Mg2CdO3(33-1) surface (Cc), top layer O, then Mg2CdO, from the bulk band edges; DFT-r2SCAN; ionisation energy: 5.97 eV
Sr2ZnBiP(001) surface (P2_1/m), top layer Sr, then Bi, from the bulk band edges; r2SCAN+rVV10; E_vac − E_CBM: 1.77 eV
SrMgB2O5 (P2_1/c), Li-for-Mg substitution; r2SCAN with HSE06 band edges (remark: further charges may be stable); emission linewidth at 300 K for electron capture by the 0 charge state: 0.87 eV
Ti0.733Ta0.267C (Fm-3m), random-alloy phase; DFT-r2SCAN; energy of mixing: -54.3 meV per atom; symmetric Margules parameter W: -0.555 eV per shared site; density ρ: 7.60 g/cm^3; volume in excess of the Vegard's law prediction: 0.3 %
chalcopyrite copper indium diselenide (I-42d), Mg-for-Cu substitution; r2SCAN with HSE06 band edges (remark: further charges may be stable); trap level Et − Ev (1+/0): 0.75 eV; donor ionization energy (1+/0): 0.01 eV
h-boron nitride (P6_3/mmc), W-for-B substitution, growth conditions most conducive to defect formation; r2SCAN+rVV10 with HSE06 band edges; E_form (EF at midgap): 6.07 eV
AgAuF5(01-1) surface (P-1), top layer F, then F and AgAuF, from the bulk band edges; DFT-HSE06; ionisation energy: 9.24 eV
CuZnV2O7(001) surface (C2), top layer Cu, then O, from the bulk band edges; DFT-HSE06; ionisation energy: 8.06 eV
ordered Ga0.125Al0.875N (Cm), Mg-for-Ga substitution; DD-RSH-CAM (remark: further charges may be stable); emission linewidth at 300 K for electron capture by the 0 charge state: 0.64 eV
Ca9CdO10 (C2/m), Co-for-Cd substitution; r2SCAN with HSE06 band edges (remark: further charges may be stable); ZPL position for electron capture by a center of charge +1: 3.52 eV; structural relaxation energy after a defect of charge +1 captures an electron: 1.28 eV; average phonon energy for electron capture in charge state +1: 50 meV; lower-bound Huang-Rhys factor for capture of an electron by the defect with charge +1: 25.4; classical activation energy for non-radiative electron capture by a centre of charge +1: 0.98 eV; free-to-bound emission peak (radiative electron capture, initial q = +1): 2.24 eV
Na2CaUF8 (I-4m2), neutral Ca monovacancy, Ca-rich; r2SCAN+U; change in net magnetic moment: -2 μ_B
AgGaGeO4(100) surface (I-4), top layer O, then O and AgGaGe, from the bulk band edges; DFT-HSE06; ionisation energy: 8.66 eV